DFT results

monoclinic Mn₃Fe₄ [C2/m, monoclinic]
functional: HSE06
net spin moment: 3.07 μB per atom